First-principles data

Formula  Symmetry  Case  Functional  Remark  Result
a free-standing (110) film of 8 cation layers cut from monoclinic (P21/c) Hf0.5Zr0.5O2  -  Hf and Zr in alternate planes, with 3 NH3 taken up on each face per 38 Å² cell  r²SCAN+rVV10  not checked against measurements; some molecules are loosely bound and turn easily; sensitive to the arrangement of H; the k-mesh can miss a band edge  electron affinity (from the bulk band edge, face with the higher vacuum level) 1.22 eV; electron affinity (from the bulk band edge, face with the lower vacuum level) 1.17 eV
Aurivillius-phase SrBi$_{2}$Ta$_{2}$O$_{9}$  Cmc2$_{1}$, orthorhombic  Li atom occupying a Sr lattice site  DD-RSH-CAM  -  distance from the Li atom to its nearest neighbour, O (charge +1) 2.15 Å; displacement of the Li atom from the lattice site (charge +1) 0.46 Å; distance from the Li atom to its nearest neighbour, O (charge 0) 1.98 Å; displacement of the Li atom from the lattice site (charge 0) 0.81 Å; distance from the Li atom to its nearest neighbour, O (charge -1) 2.02 Å; displacement of the Li atom from the lattice site (charge -1) 0.72 Å
bixbyite In$_{2}$O$_{3}$  -  vacant In site neighboring a Mg atom occupying an In lattice site, 6-fold O-coordinated In site (mean distance 2.18 Å) and 6-fold O-coordinated In site (mean distance 2.19 Å), total magnetic moment 3 μB for q = +1 and 2 μB for q = 0  HISS + one-dimensional multiphonon theory with HSE06 coupling  the same atoms are lower as another defect; from an extrapolated curve; other routes probably dominate; such values missed their lab check badly, and real capture can be far faster  direct multiphonon capture cross-section at 300 K (electron capture at charge +1) 2.5e-17 cm²
La atom dissolved interstitially in amorphous HfSiO$_{4}$  -  averaged over the lowest-energy site in each cell  r2SCAN  not checked against measurements; a learned potential made the glass; charge or spin leaves the guest in some cells; a charge between them is left out, as it didn't stay on the guest  transition level above valence band (+3/+1) 3.34 eV
clean amorphous InGaZnO$_{4}$ surface  -  F atom (bonded to C; F-C 1.34 Å; one of 3 alike) of intact adsorbed hexafluoroacetylacetone (enol), areal coverage of 0.86 per square nanometer  HSE06 ΔSCF on r²SCAN+rVV10 geometries  not checked against measurements; one small patch, and a learned potential made the glass; at best metastable, as a reacted form is lower; a bond of the surface opens  core-level F 1s binding-energy shift (relative to F bonded to C in gaseous Hhfac, a mean over 3 such atoms) -0.94 eV
(010) β-Ga$_{2}$O$_{3}$ hydroxylated to 5.8 bridging and 5.8 terminal OH/nm²  -  C atom (in C4H10GaO3; bonded to 2 H, C and Ga; C-C 1.54 Å, C-Ga 1.97 Å) of the adsorbed product of the step O-GaEt2* + O3 → O-GaEt(CH2CH2-OOOH)* (earlier: GaEt3 binds at O-H and loses Et as C2H6), areal coverage of 0.73 per square nanometer  r²SCAN+rVV10  the product may have lower forms  bond length C-H 1.09 Å; height above the adsorbate-free surface's top heavy atom 0.6 Å
t-ZrO$_{2}$  -  Ga atom occupying a Zr lattice site  DD-RSH-CAM  -  displacement of the Ga atom from the lattice site (charge +1) 0.22 Å
NH$_{2}$-treated Ga dangling bond (N3 back-bonded) near the Si$_{3}$N$_{4}$/Al$_{0.25}$Ga$_{0.75}$N interface on the polar faces  -  in Al$_{0.25}$Ga$_{0.75}$N, 0.6 Å from the metal-polar Al$_{0.25}$Ga$_{0.75}$N(0001)/Si$_{3}$N$_{4}$ interface (no. 1)  HSE06  one site in one model; the passivant also bonds to other atoms; its depth differs with its charge  net spin moment (charge state 0) 0.00 μB